Formula; Case; Method; Remark; Shortest P-Ir distance from the solute [Å]; Shortest P-Al distance from the solute [Å]; Bader charge of the P solute [e]; Voronoi volume of the P solute [Å³]
P-for-Al substitution at the coincidence-site-lattice interface of IrAl(110) with O-terminated α-quartz SiO2(0001); energetically preferred site, 1.27 nm² of interface per solute atom, 10:6 surface cells matched at 0°, mismatch strain of 1.4% and -0.6% taken up by SiO2; r²SCAN; "an idealized interface, with no sites tried inside the SiO2; the partner has distorted; the host has moments that may be an artifact"; 2.40; 2.98; -0.04; 16.5